Calculated properties

Task: estimate the PBEsol result for Hg₄MgSeTe₄ (No. 44).
Answer: G_VRH 13.04 GPa, Hill-averaged Young's modulus 35.46 GPa, isotropic Poisson ratio (VRH) 0.359, longitudinal sound velocity v_l (polycrystalline) 2.893 km s⁻¹, transverse elastic wave velocity in the polycrystal 1.355 km s⁻¹ and elastic-constant Debye temperature T_D 141.4 K

Task: estimate the r²SCAN result for Se₄Te₂Zr₃ (No. 164) (using the Sn₃Se₄Te₂ cell parameters) (remark: doubtful: the gap is so narrow that the bands may be crossed or inverted).
Answer: theoretical band gap E_g 0.07 eV

Q: What does r²SCAN+rVV10 give for FeOSc₃ (No. 221) (-1.5% equibiaxial strain in (111))?
A: The mean atomic volume is 16.0 Å³ per atom.

Q: What does PBEsol give for Au₂GeMgSr (No. 44)?
A: The bulk modulus B_0 is 70 GPa.

Q: What does rVV10 give for BiBrSSr₄Te (No. 119)?
A: The enthalpy of formation is -1.74 eV/atom.

Q: What does MACE-MPA-0+D3(BJ) (machine-learned potential) give for Br₃H₃Hf₃S₂Te (No. 8)?
A: The enthalpy of formation is -1.28 eV/atom.

Task: estimate the WC result for Ga₃InSb₅Ti (No. 160) (using the InGa₃AlSb₅ cell parameters).
Answer: theoretical band gap E_g 0.00 eV

Task: estimate the PBEsol result for Sr4BiTe2Br (I4/mmm).
Answer: elastic-constant Debye temperature T_D 192.9 K

Task: estimate the SCAN result for LiHfRhSn (F-43m).
Answer: mean atomic volume 16.1 Å³ per atom

Q: What does r²SCAN give for AgCl₄MgRb (No. 107)?
A: The mean atomic volume is 26.8 Å³ per atom.

Q: What does LDA (VWN) give for BPt (No. 139)?
A: The density of states within about 0.2 eV of the Fermi energy is 0.095 states/eV per atom.

Q: What does PBEsol give for AuIn (No. 194)?
A: The enthalpy of formation is -0.23 eV/atom.
Experimentally, AuIn (phase not stated) has a formation enthalpy of -10.8 kcal/mol (298.15 K).